Zn4S3Se (P3m1) (biaxially strained by +2% in the (0001) plane, cell otherwise fixed) was studied in PBE0@PBE, where its computed band gap equals 3.09 eV. Zr3HfO8 (P4/mmm) was studied in DFT (r2SCAN), where its hole mass (harmonic mean over directions) equals 0.718 m_e.